Simulation summary

Calculations on the dissociation of Al(acac)I* into Al(acac)* and I* on Al/Ir-terminated IrAl(110) (acac: acetylacetonate) with harmonic transition-state theory on optB88-vdW//rev-vdW-DF2 (remark: the same calculation in rev-vdW-DF2 missed its lab check on barriers; DFT didn't follow the whole path) yield a log10 kf(200 °C) in s⁻¹ of 12.3, a log10 kf(300 °C) in s⁻¹ of 12.6, a log10 kf(400 °C) in s⁻¹ of 12.9 and a log10 of the site-normalized backward rate constant in s⁻¹ at unit coverages, 300 °C of 8.6. Calculations on a Ga atom (neighbours O at 1.80, 1.85, 1.85 and 1.87 Å; nearest metal Ga at 2.93 Å; 3.14 Å from the defect) at interstitial H (charge +1; as a hydroxyl; nearest metals Zn at 2.3 Å, Ga at 2.4 Å, Ga at 2.8 Å, Zn at 3.0 Å and Zn at 3.1 Å) in amorphous Ga-Zn oxide (Ga:Zn = 1:2) with LAK on r2SCAN geometries (remark: such values missed their lab check; a learned potential made the glass; includes a lasting rearrangement of the glass; the sign means little, as η is near 1) yield a ⁷¹Ga quadrupolar coupling constant C_Q of 9.2 MHz and an EFG tensor asymmetry of 0.92. With HSE, we obtain for an O vacancy close to the interface of polar 4H-SiC surfaces with nitrided SiO2 (interface 1: nitrided SiO2/4H-SiC(0001), Si face, depth into amorphous SiO2: 0.9 Å, site coordination: 2 Si) (remark: one site in one model) a total spin moment in charge state +1 of 1 Bohr magnetons, a shortest distance between Si atoms on opposite sides of the vacancy, charge state +1 of 2.91 angstrom and a Hirshfeld spin moment of the Si atom carrying the most spin, charge state +1 of 0.28 Bohr magnetons. Calculations on the reaction O-H* + MoOF4 → O-MoOF3* + HF at a full inhibitor layer of acetic acid (bound by AcOH + OH* → C2H3O2* + H2O; 3.4 per nm²), less one molecule per cell, on amorphous SiO2 with 4.1 OH per 100 Å² of surface (1.45 nm² periodic slab model) with r2SCAN+rVV10 (remark: one patch of a glass that a learned potential made; the slab has a lower form) yield a reacting H-F distance at the transition state of 1.18 angstrom, a reacting Mo-O distance at the transition state of 2.05 angstrom, a reacting O-H distance at the transition state of 1.19 angstrom and a reacting Mo-F distance at the transition state of 2.17 angstrom. With r²SCAN, we obtain for a freestanding (112) thin film (t = 1.09 nm) of tetragonal TaP [I41md] (10 atomic layers thick, inequivalent surfaces, Ta termination on top) (remark: magnetic here, unlike the bulk, perhaps spuriously; functionals differ widely on its moments) a maximum atomic magnetic moment of 0.45 Bohr magnetons, a min. on-site moment μ_min (negative if antiparallel to μ_max) of -0.01 Bohr magnetons and a signed sum of atomic magnetic moments in the 20-atom cell of 1.00 Bohr magnetons. Calculations on an O atom (neighbours Ga at 1.88 Å (which has 4 O), Zn at 1.96 Å (4 O), In at 2.11 Å (5 O), In at 2.19 Å (5 O); 3.05 Å from the defect) at an O vacancy holding one H (charge +1; as H on metal; the missing O was bonded to 1 In, 1 Ga and 1 Zn; nearest metals Zn at 1.9 Å, Ga at 2.0 Å, In at 2.2 Å, Ga at 2.6 Å and Ga at 2.9 Å) in amorphous InGaZnO4 with HSE06 ΔSCF on r2SCAN geometries (remark: not checked against measurements; a learned potential made the glass; without the cell's charged background, about 0.2 eV higher per unit of positive charge) yield a core-electron binding energy shift ΔCEBE of O 1s from the O mean in the defect-free film of 0.01 eV. Calculations on Ru solute in cubic NbC [Fm-3m] (element-rich limits at μi = μi(pure element) or where a vacancy formation energy reaches zero, other compounds neglected) with r²SCAN (remark: this method missed its lab check; this route is in doubt) yield a Q (V_Nb mechanism, equilibrium, Nb-rich, from the most stable site) of 7.14 eV, an equilibrium Ea for C-vacancy-assisted diffusion from the ground-state site, Nb-rich of 5.36 eV, an equilibrium Ea for Nb-vacancy-assisted diffusion from the ground-state site, C-rich of 7.08 eV and a Q (V_C mechanism, equilibrium, C-rich, from the most stable site) of 5.54 eV. Calculations on the reaction Hf(NMe2)4 → Hf(NMe2)3* + NMe2* (Hf(NMe2)4 = tetrakis(dimethylamido)hafnium) at a full inhibitor layer of butyl(dimethylamino)dimethylsilane (bound by SiMe2(nBu)(NMe2) → SiC8H20N* + ½ H2; 2.0 per nm²) on bare W(110) slab (1.48 nm² periodic slab model) with r2SCAN+rVV10 yield a Bader charge on the reacting W atom in the transition state of 0.31 e, a Bader charge on the reacting Hf atom in the transition state of 2.33 e and a Bader charge on the reacting N atom in the transition state of -1.18 e.